Simulation summary

DD-r2SCAN predicts that Fe_Ga–Be_Ga in β-Ga₂O₃ (most stable geometry for each charge state) (remark: the supercell may bias an open shell's anisotropy; not checked against measurements) has a slope of the formation energy with tensile biaxial strain in the (001) plane (charge +1, Fermi level at the valence band top) of 259 meV/% and a slope of the formation energy with tensile strain under uniaxial stress along [100] (charge +1, Fermi level at the valence band top) of 68 meV/%.
r2SCAN predicts that an O atom (bonded to 3 In; 2.77 Å from the defect) at an O vacancy holding two H (charge 0; as two H on metals; the missing O was bonded to 2 In and 2 Zn; nearest metals Zn at 2.1 Å, In at 2.3 Å, In at 2.5 Å, In at 3.0 Å and Zn at 3.3 Å) in amorphous In-Zn oxide (In:Zn = 2:1) (remark: not checked against measurements; a learned potential made the glass; includes a lasting rearrangement of the glass; with the core hole its sign may differ) has an initial-state O 1s binding-energy shift (relative to its element's mean in the defect-free film) of -0.27 eV and an initial-state O 1s binding-energy shift (relative to the same atom without the defect) of -0.04 eV.
r2SCAN+rVV10 gives a free-standing rock-salt (Fm-3m) MgO(100) slab with 7 cation layers (unpassivated slab, 3×3 in-plane supercell, 1 Ba in place of Mg per 79 Å², dopants mid-slab) (remark: not checked against measurements) a mean effective coordination number of Ba of 6.0, a mean bond length of Ba of 2.369 Å, a mean Bader charge of Ba of 1.33 e and a mean change in the bond vectors far from the dopants of 0.02 Å.
LDA predicts that a bilayer of boron phosphide on WSSe (Se-W-S from the bottom) in AbA Cb stacking (stacking listed bottom to top, anions in uppercase, layers strained to a common in-plane lattice constant) (remark: not checked against measurements) has an energy relative to AbA Ba stacking of -28.64 meV per unit cell, an interlayer spacing between the facing atomic planes of 3.175 Å, an electrostatic potential step (vacuum above minus below) of -443.8 mV, an interlayer shear mode of rigid layers of 30.8 cm-1 and an interlayer breathing mode of rigid layers of 57.0 cm-1.
r2SCAN+rVV10 gives zinc- and titanium-codoped wurtzite AlN, with 16.7% and 16.7% of cation sites occupied, respectively ((0001) film, -3% biaxial strain, Al₃₂Zn₈Ti₈N₄₈ SQS cell, homogeneous polarization switching via the h-BN-like structure) a mean travel of the anions relative to the cations of 1.308 Å and an effective charge of an anion over its travel of -2.88 e.
LAK on r2SCAN geometries gives Cl_O-doped MgZnO₂ (Pmc21) at 6.25% site fraction, 2.6×10²¹ Cl/cm³ (ordered alloy, periodic array of neutral dopants, site beside 2 Mg and 2 Zn, at the undoped r2SCAN lattice, site symmetry m, no spin-orbit coupling) (remark: not checked against measurements; another form is close in energy, and other methods may prefer it) a number of free electrons per dopant of 1.
rev-vdW-DF2 with HSE06 band edges gives a Li_Al center in AlGa₃P₄ [#215] (ordered structure, atoms exchanged with the bulk elements) (remark: not checked against measurements) a formation energy with Fermi level in mid gap of 1.43 eV and a most stable charge with Fermi level in mid gap of -2 e.
PBEsol predicts that zinc- and zirconium-codoped wurtzite AlN, with 8.33% and 8.33% of cation sites occupied, respectively ((0001) film, +2% biaxial strain, Al₄₀Zn₄Zr₄N₄₈ SQS cell, homogeneous polarization switching via the h-BN-like structure) (remark: the same calculation in r2SCAN+rVV10 missed its lab check; real films switch at far lower fields) has an intrinsic coercive field from the path's steepest slope (forward) of 19.9 MV/cm and an intrinsic coercive field from the path's steepest slope (backward) of 20.2 MV/cm.
RPBE on r2SCAN geometries predicts that vacancy-mediated Au diffusion in MoP [#187] (P-substitutional, in a pair with V_P, rich limits at Δμi = 0 or zero vacancy formation energy, whichever is reached first, without other compounds) (remark: the same calculation in r2SCAN missed its lab check; diffusion in real samples may be far faster) has an activation energy of diffusion with equilibrium vacancies (Mo-rich) of 3.11 eV and an activation energy of diffusion with equilibrium vacancies (P-rich) of 4.36 eV.
r2SCAN ΔSCF predicts that an added Cl atom (bonded to 3 Ti at 2.45 to 2.50 Å and 2 Hf at 2.57 to 2.62 Å; 1.5 Å into the orthorhombic Hf0.5Zr0.5O2 from the electrode's outer plane that the polarization points towards) at interstitial Cl (1.5 Å into the orthorhombic Hf0.5Zr0.5O2 from the electrode's outer plane that the polarization points towards) in a stack of o-phase Hf₀.₅Zr₀.₅O₂ MIM stack (TiN(111) electrodes, O excess of 5.6 atoms nm⁻²) (remark: atoms' shifts narrowly missed their lab check; one small model of the interface; the oxide has a head-to-head domain wall; includes a wider rearrangement of the stack; atoms move off their sites; the oxide's binding energies are probably too high) has a core-level Cl 2p3/2 binding energy (from the Fermi level, calibrated to one measured line) of 201.60 eV.
r2SCAN gives cation-deficient wurtzite ZnO with 4.17% of cation sites vacant to compensate Zr on 4.17% of cation sites (relaxed lattice parameters and positions (zero stress), one Zn₄₄Zr₂O₄₈ SQS, no configurational averaging) (remark: the same calculation in r2SCAN+rVV10 missed its lab check) an optical permittivity perpendicular to c of 4.22 and an optical permittivity along c of 4.29.
r2SCAN predicts that an O atom (bonded to 2 In and 2 Ga; 3.88 Å from the defect) at an O vacancy with one H 2.5 Å away (charge -1; as H on metal; the missing O was bonded to 2 In, 1 Ga and 1 Zn; the metals nearest to the vacant site are In at 1.8 Å, In at 1.9 Å, Ga at 2.3 Å, Zn at 2.5 Å and Zn at 3.7 Å) in amorphous In-Ga-Zn oxide (In:Ga:Zn = 1:3:2) (remark: such values missed their lab check; a learned potential made the glass; metals trap two of the electrons, and in HSE06 such forms are almost never as stable as charge +1; the sign means little, as η is near 1) has a quadrupole coupling C_Q of ¹⁷O of -1.97 MHz and a field-gradient asymmetry η of 0.96.
ωB97M-V/SMD//B3LYP-D4 with 12 explicit outer waters gives the aqueous-phase deprotonation reaction [Pd(C₂H₇NO)(H₂O)₂]²⁺ → [Pd(C₂H₆NO)(H₂O)₂]⁺ + H⁺ (ligand, in any protonation state: ethanolamine) (remark: this method missed its lab check; the method's mean absolute error on like measurements is 1.6 log units) a pKa at 25 °C of 0.6 and a standard Gibbs energy of reaction at 25 °C of 3.4 kJ/mol.
PBEsol predicts that the band of the antisymmetric Al-O stretch of O bonded to three Al and Mo (the higher in wavenumber of 2 such; one mode per cell) at the reacting site after the step MoF6 → MoF5* + F* on bare α-Al₂O₃(0001) slab (1.4 nm² surface cell) (remark: the product may have lower forms) has a mean length of the stretching bonds of 1.837 Å.
r2SCAN predicts that a free-standing 1.91 nm thick (110) film of AlSc [#221] (8-atomic-layer film with current flowing along [11̄0] at 300 K) (remark: not checked against measurements) has a ballistic conductance per width of 9.65 G₀/nm, a ballistic conductance per cross-sectional area of 0.392 ×10¹⁵ S/m², a ratio to the bulk's ballistic conductance per area of 1.01 and a ratio to the bulk's conductivity (at the same constant relaxation time) of 0.766.
one-shot HSE06 on r2SCAN+rVV10 orbitals and geometries predicts that a free-standing (1̄11) slab of monoclinic (P21/c) ZrO₂ with 6 cation layers (2 substitutional Lu (Zr site, central layers) and 1 V_O per 44 Å² supercell, clean slab) (remark: not checked against measurements) has a solution energy (taking up bixbyite Lu2O3 and giving off monoclinic ZrO2) of 0.645 eV per Lu.
rev-vdW-DF2 on r2SCAN+rVV10 geometries gives one Sr atom on free-standing monolayer 1T-PtSe2 with two Se vacancies, one in each face and as close as they can be (remark: not checked against measurements; leaving the opening costs more) a barrier to pass through the sheet from where it lands of 1.60 eV.
HSE06 gives Ga on As's site near the interface of Al2O3 on cation-terminated In0.5Ga0.5As(001) (8.0 Å into the In0.5Ga0.5As from interface 1, the upper cation-terminated (001) face of In0.5Ga0.5As against Al2O3, at a site bonded to 2 Ga + 2 In) (remark: one site in one model) a net spin moment (charge state 0) of 0.00 μB, a length of the Ga atom's shortest bond, to Ga (charge state 0) of 2.406 Å and an intrinsic atomic orbital (IAO) charge of the Ga atom (charge state 0) of -0.17 e.
ωB97X-D3(BJ) predicts that gaseous TeH(NEt2)⁺ (doublet, cation of: (diethylamido)hydridotellurium) (remark: the ion is at best metastable) has a Te-H distance (center to ligand) of 1.655 Å, a Te-N distance of 1.959 Å and a H-Te-N angle of 91 degrees.
HSE06 ΔSCF on r2SCAN geometries predicts that a Ga atom (neighbours O at 1.83, 1.84, 1.85 and 1.89 Å; nearest metal Zn at 3.24 Å) in amorphous In-Ga-Zn-O (In:Ga:Zn = 1:4:1) (melt-quench model no. 3, without defects) (remark: not checked against measurements; a learned potential made the glass) has a core-level Ga 2p binding-energy shift (relative to its element's mean in the defect-free film) of -0.01 eV.
TASK gives H interstitial near the a-Al₂O₃/β-Ga₂O₃(2̄01) interface (4.7 Å from interface 1 in a-Al₂O₃, bonded to 1 O for q = +1 and to 2 Al for q = -1) (remark: one site in one model; shallow levels aren't counted; its depth differs with its charge) a stable charge across the gap of β-Ga2O3 of 1 e.
LAK on r2SCAN geometries predicts that a Zn atom (bonded to 4 O; 3.71 Å from the defect) at an O vacancy holding one H (charge -1; as H on metal; the missing O was bonded to 2 Ga and 2 Zn; nearest metals Zn at 1.8 Å, Zn at 2.2 Å, Ga at 2.7 Å, Ga at 3.1 Å and Ga at 3.4 Å) in amorphous In-Ga-Zn-O (In:Ga:Zn = 1:3:6) (remark: such values missed their lab check; a learned potential made the glass; it may ionize in a larger cell; metals trap two of the electrons, and in HSE06 such forms are almost never as stable as charge +1) has a quadrupole coupling C_Q of ⁶⁷Zn of 29.9 MHz.
r2SCAN+rVV10 gives initially bare α-MoO3(010), after adsorbing 7.0 HBr per nm² (1.29 nm² cell) (remark: a rebuilt layer, which a real surface needn't reach; the slab may be too thin) a number of broken back bonds in the cell of 9.
LDA on r2SCAN+rVV10 geometries gives an MFM capacitor at V = 0 (film: Pca21 Hf₀.₅Zr₀.₅O₂ (001), both electrodes: Al (110)) (idealized single-domain stack with sharp interfaces, ordered alloy film of 8 cation planes, its in-plane lattice imposed on cubic close-packed Al, polarization taken as the change from cubic fluorite) (remark: not checked against measurements; the electrode is strained by up to 6.9%; an electrode reconstructed) an out-of-plane electric field in the film (negative if it opposes the polarization) of 2.4 MV/cm.